First-principles data

formula & space group & case & method & remark & γ$_{surf}$ [J/m^2] \\
\hline
Ag5Cu2 & C2/m & (100) surface, 9.5 Å film & HSE06 & doubtful: it includes the strain energy of another functional's geometry & 1.10 \\
PbSnS$_2$ & Pmmn & (010) face, 5.8 Å thin film & HSE06 & doubtful: it includes the strain energy of another functional's geometry & 0.01 \\
Ti$_2$RuAu & P4/mmm & (110) face, 6.4 Å thin film & HSE06 & doubtful: it includes the strain energy of another functional's geometry & 1.80 \\
FeCo$_2$Ni & P4mm & (110) face, 7.0 Å thin film & HISS & doubtful: it includes the strain energy of another functional's geometry & 1.45 \\
MgNbOsGa & F-43m & (110) surface, 6.6 Å film & r2SCAN & - & 1.98 \\
MgBe$_2$S$_3$ & Cc & (010) face, 10.9 Å thin film & r2SCAN & - & 0.65 \\
LaYNiCu & F$\bar{4}$3m & (110) face, 4.9 Å thin film & r2SCAN & - & 0.78 \\
Ta$_2$NbGa$_2$ & P4/mbm & (100) face, 10.3 Å thin film & r2SCAN & - & 2.85 \\